Simulation summary

At the PBEsol on r2SCAN+rVV10 geometries level, the perovskite modification of BaSnO₃ ((111)-oriented film under +2% biaxial strain, space group R-3m, pseudocubic setting with a ≤ b ≤ c) (remark: not checked against measurements; functionals give different space groups) shows a mean Born effective charge of Ba along a of 2.76 e, a mean Born effective charge of Ba along b of 2.76 e, a mean Born effective charge of Ba along c of 2.76 e, a mean Born effective charge of Sn along a of 4.48 e, a mean Born effective charge of Sn along b of 4.48 e and a mean Born effective charge of Sn along c of 4.48 e.

At the PBEsol on r2SCAN+rVV10 geometries level, a perovskite cell of 4 SrTiO₃ units with 3 of its strontium atoms replaced by barium (lowest arrangement found, (110) film clamped to the lattice of SrRuO3, space group Pmm2, pseudocubic axes a ≤ b) (remark: not checked against measurements; for one orientation of the dopants) shows a mean Born effective charge of Ba along a of 2.81 e, a mean Born effective charge of Ba along b of 2.81 e, a mean Born effective charge of Ba along c of 2.76 e, a mean Born effective charge of Sr along a of 2.61 e, a mean Born effective charge of Sr along b of 2.61 e and a mean Born effective charge of Sr along c of 2.59 e.

At the PBEsol on r2SCAN+rVV10 geometries level, perovskite BaTiO₃ with 2 Y substituting for Ba and 1 Ba vacancy per 8 formula units (zero-stress geometry in P4mm, lowest-energy atomic arrangement found, axes chosen so that apc ≤ bpc ≤ cpc) (remark: not checked against measurements; functionals give different forms of the perovskite cell) shows a mean Born effective charge of Ba along a of 2.69 e, a mean Born effective charge of Ba along b of 2.69 e, a mean Born effective charge of Ba along c of 2.99 e, a mean Born effective charge of Y along a of 3.94 e, a mean Born effective charge of Y along b of 3.94 e and a mean Born effective charge of Y along c of 3.94 e.

According to PBEsol on r2SCAN+rVV10 geometries, Ruddlesden-Popper Ba3Zr2O7 (stress-free, space group I4/mmm, the ideal Ruddlesden-Popper cell's axes a ≤ b) (remark: not checked against measurements; functionals give different space groups) has a mean Born effective charge of Ba along a of 2.61 e, a mean Born effective charge of Ba along b of 2.61 e, a mean Born effective charge of Ba along c of 2.92 e, a mean Born effective charge of Zr along a of 5.98 e, a mean Born effective charge of Zr along b of 5.98 e and a mean Born effective charge of Zr along c of 5.53 e.

At the PBEsol on r2SCAN+rVV10 geometries level, the perovskite modification of BaZrO₃ ((001) film at +2% biaxial strain, space group Fmmm, pseudocubic axes a ≤ b) (remark: not checked against measurements) shows a mean Born effective charge of Ba along a of 2.74 e, a mean Born effective charge of Ba along b of 2.72 e, a mean Born effective charge of Ba along c of 2.73 e, a mean Born effective charge of Zr along a of 6.00 e, a mean Born effective charge of Zr along b of 5.99 e and a mean Born effective charge of Zr along c of 6.33 e.

At the PBEsol on r2SCAN+rVV10 geometries level, a perovskite cell of 4 SrTiO₃ units with 1 of its strontium atoms replaced by barium ((001) film at +3% biaxial strain, space group Pmm2, pseudocubic axes a ≤ b) (remark: not checked against measurements; for one orientation of the dopants; its symmetry isn't settled) shows a mean Born effective charge of Ba along a of 2.79 e, a mean Born effective charge of Ba along b of 2.79 e, a mean Born effective charge of Ba along c of 2.68 e, a mean Born effective charge of Sr along a of 2.62 e, a mean Born effective charge of Sr along b of 2.62 e and a mean Born effective charge of Sr along c of 2.53 e.

According to PBEsol on r2SCAN+rVV10 geometries, a perovskite cell of 8 BaTiO₃ units with 1 of its titanium atoms replaced by silicon (stress-free, space group Cm, pseudocubic axes a ≤ b ≤ c) (remark: not checked against measurements; functionals give different space groups) has a mean Born effective charge of Ba along a of 2.76 e, a mean Born effective charge of Ba along b of 2.76 e, a mean Born effective charge of Ba along c of 2.88 e, a mean Born effective charge of Ti along a of 6.54 e, a mean Born effective charge of Ti along b of 6.54 e and a mean Born effective charge of Ti along c of 5.25 e.

At the PBEsol on r2SCAN+rVV10 geometries level, Ruddlesden-Popper-type Ba₃Ti₂O₇ ((001) film at 0% biaxial strain, space group Fmm2, the ideal Ruddlesden-Popper cell's axes a ≤ b) (remark: not checked against measurements) shows a mean Born effective charge of Ba along a of 2.73 e, a mean Born effective charge of Ba along b of 2.73 e, a mean Born effective charge of Ba along c of 2.85 e, a mean Born effective charge of Ti along a of 6.27 e, a mean Born effective charge of Ti along b of 6.27 e and a mean Born effective charge of Ti along c of 5.56 e.

At the PBEsol on r2SCAN+rVV10 geometries level, a perovskite cell of 8 SrHfO₃ units with 6 of its strontium atoms replaced by barium (single quasirandom supercell, fully relaxed at zero pressure, P2/m phase, pseudocubic lattice parameters a ≤ b ≤ c) (remark: not checked against measurements; its symmetry isn't settled) shows a mean Born effective charge of Ba along a of 2.71 e, a mean Born effective charge of Ba along b of 2.72 e, a mean Born effective charge of Ba along c of 2.78 e, a mean Born effective charge of Sr along a of 2.60 e, a mean Born effective charge of Sr along b of 2.55 e and a mean Born effective charge of Sr along c of 2.69 e.